Sn in fcc Ir (at the Σ7 (321)[-111] STGB), with 1.21 solute atoms per square nanometre; RPBE (remark: the same calculation in r2SCAN missed its lab check); segregation energy from its most stable site in bulk Ir (negative if bound) (most stable site): -0.80 eV